Simulation summary

When diffusion of interstitial Mn in rhombohedral LAO in R-3c, no. 167 (path: the lowest for long-range travel, charge +2) is calculated with PBEsol (remark: rough, as the host's stress is far from linear; a rival form or path lies close; not checked against measurements), the migration volume (positive if pressure raises the barrier) is 2.4 Å^3.

When intact adsorbed Hf(NMe2)4 on bare, unpassivated (110) GaAs (coverage 0.74 × 10¹⁴ cm⁻²) is calculated with r2SCAN on r2SCAN+rVV10 geometries, the adsorbate-induced vacuum level shift relative to the adsorbate-free surface is -1.23 eV.

When an ordered monolayer of the amine C6H7N (R-NH2 → RNH2*, R = phenyl) on bare Ru(10-10) (3.49 molecules per nm², 2 per cell) is calculated with rev-vdW-DF2 (remark: this kind of calculation missed its lab check; such tilts were far too large; a ring has leant over, and binds through its carbons), the tail tilt ⟨θ⟩ from the surface normal is 65 degrees.

We ran ωB97M-V/C-PCM//B3LYP-D4 on aqueous H3PO4 attack breaking the Si-O bond of Si(CH2CH2CF3)(OH)2-OSiH3 (cluster model of a low-k dielectric film or a silane monolayer) (with 3 extra explicit water molecules and 1 M etchant, via an associative route) (remark: this method missed its lab check; a lower path may exist) and found that its overall free-energy barrier ΔG‡ (25 °C, largest climb from the reactants or any earlier minimum) is 79.3 kJ mol⁻¹ and its log10 of the Eyring rate constant per bond (s⁻¹) at 25 °C and 1 M etchant is -1.1.